Computed values

compound; space group; functional; remark; magnetic moment per atom [μB per atom]
silver metagermanate (Ag2GeO3); Cmc2_1; DFT (r2SCAN); -; 0.00
Ti2HfS6; P-31m; rev-vdW-DF2; -; 0.00
BaMn2OSe2; P4/mmm; DFT (r2SCAN); -; 0.00
MoTi2CuO6; P2_1/c; r²SCAN+U; the magnetic order is undecided; 0.00
V3Zr3C; Fd-3m; DFT-PBEsol; -; 0.00
K4TiMn2As4; I-42m; r²SCAN+rVV10; -; 0.00
MgMn2Pd3; P4/mmm; DFT (r2SCAN); -; 0.00
Pd3CoGe2; P-62m; DFT (r2SCAN); -; 0.00